Simulation summary

* orthorhombic Hf2Cu2Ga3(010) [Cmmm]: DFT-r2SCAN r2SCAN E_ads(NH3, molecular) -1.40 eV